Computed values

compound & space group & system & method & remark & result \\
\hline
Si2W & I4/mmm, No. 139 & interstitial nitrogen atom, P_N2 = 1 bar, solid solution only, compounds not considered & r²SCAN & not checked against measurements & common logarithm of the equilibrium N-to-host atom ratio in solid solution at 100 °C -48.2; common logarithm of the equilibrium N-to-host atom ratio in solid solution at 400 °C -28.8; common logarithm of the equilibrium N-to-host atom ratio in solid solution at 800 °C -19.7 \\
one Pd adatom at the A step of Au(111), the step with a square microfacet & - & - & r2SCAN+rVV10 & - & d(Au)_min at the bottom of the step 2.65 Å; Bader net atomic charge at the bottom of the step 0.06 e; unsigned Hirshfeld atomic spin moment at the foot of the step 0.00 μ_B \\
cubic O3Y2 & - & germanium-on-yttrium substitution, 6-fold O-coordinated Y site, mean distance 2.28 Å, total magnetic moment 0 μB for q = -1 and 1 μB for q = -2, metastable configuration for q = -1 & r²SCAN & one vibration describes it poorly; such barriers missed their lab check, and real ones can be far lower & classical electron-capture energy barrier from the crossing of the configuration-coordinate curves, initial charge -1 0.22 eV \\
Ge & - & pair made of a sulfur substitutional and a boron substitutional, most favourable atomic arrangement for each defect charge & HSE06 & - & lowest principal elastic dipole moment at charge 0 (positive sign: defect expands the lattice) -12.3 eV; intermediate principal elastic dipole component, charge 0 (sign convention: positive = expansive) -11.9 eV; P1 in the 0 charge state (elastic dipole principal values ordered P1 ≥ P2 ≥ P3, positive for dilatation of the crystal) -1.8 eV \\
argutite (GeO2) & - & pair made of an oxygen vacancy and a nitrogen-on-oxygen substitution, charge 0, spin 1/2, about C2v symmetry, nucleus: Ge with 5 O at 1.83 to 1.87 Å, with the most spin & r2SCAN on HSE06 geometries & this charge is never the stable one & site spin magnetisation (Voronoi-cell integration) 0.184 electrons \\
amorphous ternary oxide containing indium and zinc in a mole ratio of 1 to 2 & - & O atom (neighbours Zn at 1.97 Å (which has 4 O), Zn at 1.98 Å (4 O), Zn at 2.02 Å (4 O), In at 2.16 Å (6 O)), non-defective cell, melt-quench realization 3, spectrum broadened by 1 eV, photon energies calibrated using the experimental ZnO peak & r2SCAN with a full core hole & not checked against measurements; a learned potential made the glass & X-ray absorption cross-section σ at O K-edge peak 1 of 3 1.05 Mb; X-ray absorption cross-section σ at the 2nd of 3 O K-edge peaks 0.90 Mb; O K-edge absorption cross section at the 3rd of 3 peaks 0.37 Mb \\
Cu & Fm-3m & cleavage through a sheet of interstitial N in the (100) plane, 3.92 N per nm² or 1 per 4 primitive cells of the plane, neutral cell, cut between atomic planes 1.79 Å apart & PBEsol on rescaled r2SCAN geometries & not checked against measurements & segregation energy per N atom from the bulk to the relaxed fracture surface (negative for an embrittler) -1.68 eV; relative shift of the relaxed separation work from the pure-crystal value -29.1 %; ideal work of separation to form two relaxed surfaces 2.58 J m⁻² \\
the reaction CH2C* + O* → CHC* + OH* on Rh(100) & - & - & rev-vdW-DF2 & not checked against measurements & reaction energy with each species adsorbed separately -0.18 eV \\
amorphous ternary oxide containing indium and gallium in a mole ratio of 2 to 1 & - & Ga atom (bonded to 5 O at 1.84 to 2.22 Å), quenched, defect-free, sample ID 6 & LAK on r2SCAN geometries & such values missed their lab check; a learned potential made the glass & NQCC C_Q for Ga-71 -25.5 MHz \\
CO adsorbed on fluorinated monoclinic ZrO2(001), with 7.5 bridging F per nm² & - & coverage 0.93 per nm², intact & HSE06-D3//r2SCAN+rVV10 & not checked against measurements & adsorption energy E_ads (negative = exothermic) -0.54 eV \\
α-quartz SiO2 & P3221 & Mg on Si's site next to a vacancy of O, net spin 0 μB at charge 0 and 1 μB at charge -1, in a metastable form at charge 0 & HISS & it has rearranged away from the named sites; such values missed their lab check & vertical emission energy for radiative capture of an electron by the defect in charge state 0 0.92 eV; optical ionization energy (vertical) for electron detrapping from charge -1 6.62 eV; vertical emission energy for radiative capture of a hole by the defect in charge state -1 2.36 eV; vertical photoionisation energy for hole release from charge state 0 8.06 eV \\
non-crystalline Ga2O3 & - & O atom (bonded to 3 Ga; 2.58 Å from the defect) at an O vacancy (charge +2; the missing O was bonded to 3 Ga; nearest metals Ga at 2.2 Å, Ga at 2.5 Å, Ga at 2.5 Å, Ga at 3.0 Å and Ga at 3.6 Å) & r²SCAN & such values missed their lab check; a learned potential made the glass & C_Q (e²qQ/h) of ¹⁷O 5.86 MHz; asymmetry parameter η of the electric field gradient tensor 0.08 \\
the aqueous oxidation of the Si-C bond of Si(OSiH3)2(OH)-CH3 (a cluster model of a low-k organosilicate) by HO2⁻ & - & 3 further explicit waters, etchant at 1 mol/L, multistep oxidation & ωB97M-V/SMD//B3LYP-D4 & this method missed its lab check & ΔE_elec of the reactant complex vs. separated reactants -70.8 kJ mol⁻¹; electronic energy change from the separated reactants to the first transition state (forming the Si-O bond) -29.2 kJ mol⁻¹; electronic energy of the intermediate (IM, adduct) relative to the separated-reactant asymptote -56.4 kJ mol⁻¹; ΔE_elec of the product complex vs. separated reactants -410.4 kJ mol⁻¹ \\
CH3CH(ads) → CH2CH(ads) + H(ads) on RuAl(110) with mixed Al/Ru termination & - & - & harmonic transition-state theory on RPBE//rev-vdW-DF2 & - & log10 of the forward rate constant in s⁻¹ at 200 °C 12.3; log10 of the forward rate constant in s⁻¹ at 300 °C 12.5; log10 of the forward rate constant in s⁻¹ at 400 °C 12.6; base-10 logarithm of the per-site reverse rate constant in s⁻¹ at 300 °C and unit coverages 8.8 \\
NH3 adsorbed on C2H5-precovered Ru(0001) with 3.9 C2H5 per nm² & - & in-plane cell area 1.02 nm² & rev-vdW-DF2 & - & shortest interfacial N–Ru bond, adsorbate N to surface Ru 2.21 Å; adsorbate N–H bond length 1.02 Å \\
Ge/Si(001)-2×1 with its top layer made of Ge and nothing else adsorbed & - & reaction CH2CH(CH3)2* → H* + CH2C(CH3)2(g) (β-hydride elimination; the group's β H atom goes to a surface Ge atom that is two bonds from its site) at the two atoms of one dimer (Ge-CH2CH(CH3)2 and Ge-H), in-plane supercell area of 2.36 nm² & r2SCAN+rVV10 & its k-points omit Γ, so the gap may be too wide & vacuum-aligned highest occupied eigenvalue of the initial slab -5.19 eV; lowest unoccupied orbital energy of the unreacted slab on the vacuum scale -4.29 eV \\
reactant complex of the gas-phase oxidative addition Rh(EtCp)(CO) + CH3OH → RhH(CH3O)(EtCp)(CO) & - & spin multiplicity 1 & PBE0-D3(BJ)//ωB97X-D3(BJ) & not checked against measurements & 298 K enthalpy referenced to the isolated reactants -77.1 kJ mol⁻¹ \\
IrO2 & P4_2/mnm, No. 136 & rutile-type, [001] shear of (110) planes, otherwise stress-free & PBEsol & the same calculation in r2SCAN missed its lab check; in r2SCAN an instability sets in before the peak & theoretical shear strength at the first true-stress peak 30.7 GPa \\
parallel bilayer of GaSe-type AlSe in AbbA BccB stacking & - & site order: bottom to top, uppercase = anion & HSE06 on r2SCAN+rVV10 geometries & not checked against measurements & calculated bandgap 2.33 eV \\
amorphous In-Ga oxide (In:Ga = 1:2) & - & Ga atom (bonded to 6 O; 3.81 Å from the defect) at an O vacancy (charge +2; the missing O was bonded to 2 Ga; nearest metals Ga at 1.9 Å, Ga at 2.7 Å, Ga at 2.8 Å, In at 2.8 Å and Ga at 3.1 Å) & LAK on r2SCAN geometries & such values missed their lab check; a learned potential made the glass & NQCC C_Q for Ga-71 -29.3 MHz \\
4H-CSi & - & pair made of the carbon self-interstitial and a scandium-on-silicon substitution, most favourable atomic arrangement for each defect charge & r²SCAN & not checked against measurements & lowest eigenvalue of the elastic dipole tensor in charge state -1, with the Fermi level at the VBM (positive for lattice expansion) 16.1 eV; middle principal elastic dipole moment at charge -1, Fermi level at VBM (sign convention: positive expands the crystal) 25.3 eV; P1 in the -1 charge state for EF = Ev (elastic dipole principal values ordered P1 ≥ P2 ≥ P3, positive for dilatation of the crystal) 42.8 eV \\
Al & Fm-3m & dissolved K & optB86b-vdW on r2SCAN geometries & the same calculation in r2SCAN missed its lab check on differences between solutes & equilibrium activation energy for diffusion by the vacancy mechanism, relative to its most stable site 0.58 eV \\
free-standing defect-free H-phase MoS2 monolayer with one In adatom, at 2% biaxial tensile strain & - & adsorbed state, relaxed & r2SCAN+rVV10 & - & electrons lost by In according to Bader charge analysis 0.74 e; nearest-neighbour In–S distance 2.88 Å \\
Aurivillius-phase Bi2O9SrTa2 & Cmc2_1, No. 36 & interstitial platinum atom, growth conditions chosen to minimise the dopant's formation energy, Pt chemical potential 0 eV referenced to the element & r2SCAN with HSE06 band edges & a lower state may be missing; not checked against measurements & formation energy (charge +4, Fermi level at VBM) -4.82 eV; formation energy (charge +3, Fermi level at VBM) -3.41 eV; formation energy (charge +2, Fermi level at VBM) -2.14 eV; E_form (EF at midgap) 1.63 eV \\
the gas-phase ligand exchange TaCl5 + Ga(CH3)3 → Ta(CH3)Cl4 + Ga(CH3)2Cl & - & - & ωB97X-D3(BJ) & - & reacting Ta-Cl bond length in reactant 1 2.27 Å; Ta-Cl Mayer BO (reacting bond, reactant 1) 1.22; Ta Hirshfeld charge (first reactant) 0.61 e; Ga–C bond length (reacting bond, second reactant) 1.97 Å; MBO of the reacting Ga–C bond in reactant 2 1.03; Hirshfeld atomic charge q(Ga) in the second reactant 0.52 e \\
the aqueous oxidation of the Si-Si bond of SiF3-Si(GeH3)3 (a cluster model of SiGe) by peracetic acid & - & 3 further explicit waters, etchant at 1 mol/L, multistep oxidation & ωB97M-V/SMD//B3LYP-D4 & this method missed its lab check & maximum Gibbs energy rise from the reactants or any minimum to a later transition state at 25 °C 48.1 kJ mol⁻¹; log10 of the Eyring rate constant per bond (s⁻¹) at 25 °C and 1 M etchant 4.4; log10 of the bimolecular Eyring rate constant per bond (L mol⁻¹ s⁻¹, 25 °C, dilute limit) 4.4 \\
the reaction N2H4* → 2 NH2* on Ir(111) precovered with 3.1 acac per nm² & - & 1.61 nm² cell, acac: acetylacetonate & harmonic transition-state theory on optB88-vdW//rev-vdW-DF2 & the same calculation in rev-vdW-DF2 missed its lab check on clean surfaces' barriers; the layer has a lower arrangement that the search missed; the search may have missed a lower arrangement of the layer; any barrier to entering the layer is left out & common logarithm of the reaction probability per surface collision from the gas phase at 300 °C, layer blocking not included 0.0 \\
ordered Hf0.5Zr0.5O2 & Pc, No. 7 & pair made of an interstitial hydrogen atom and a carbon-on-oxygen substitution, at an O site coordinated by 1 Hf and 2 Zr (mean distance 2.11 Å), magnetic moment 0 μB in charge state +3 and 1 μB in charge state +2, metastable configuration in charge state +2 & DD-r2SCAN + one-dimensional multiphonon theory with HSE06 coupling & it has rearranged away from the named sites; one charge is never the lowest (negative U); the carrier changes its orbital on the way; the host also self-traps holes; depends on where the coupling is taken; such values missed their lab check badly, and real capture can be far faster & direct non-radiative multiphonon capture cross-section for holes at 300 K, defect initially in charge state +2 6.9e-20 cm² \\
Al3Ru2 & I4/mmm, No. 139 & vacancy-assisted cobalt migration, Ru-site substitutional–vacancy pair, vacancy also on the Ru site & optB86b-vdW on r2SCAN geometries & the same calculation in r2SCAN missed its lab check; an upper bound & diffusion activation energy at constant vacancy concentration 2.97 eV \\
crystalline Si3Ge (P-4m2) with 7.5×10²⁰ cm⁻³ of Tl impurities at 6.25% Ge-site occupancy & - & ordered alloy, periodically repeated neutral dopants, lattice constants fixed at the undoped r2SCAN values, no SOC & LAK on r2SCAN geometries & not checked against measurements & depth of the Fermi level below the VBM (pristine host, same hole density, compensating jellium) 0.278 eV \\
Al2Pt & Fm-3m, No. 225 & Bi in solid solution, chemical-potential range limited by precipitation of the pure elements or by vacancies forming spontaneously, without other compounds as competing phases & optB86b-vdW on r2SCAN geometries & the same calculation in r2SCAN missed its lab check & equilibrium activation energy for diffusion by the Al vacancy mechanism, relative to its most stable site (Pt-rich limit) 1.46 eV; activation energy for Al-vacancy-mediated diffusion at equilibrium under Al-rich conditions, referenced to the most stable site 4.14 eV \\
cation-codoped polar orthorhombic ZrO2 containing Ge (6.25% of cation sites) and Ti (6.25% of cation sites) & - & zero stress, single Zr28Ge2Ti2O64 SQS, homogeneous polarization switching via Pbcm, O ions crossing the cation planes & r2SCAN+rVV10 & the polar phase is strongly distorted & volume per cation at the transition state 32.41 Å3; calculated bandgap (at the transition state) 3.52 eV \\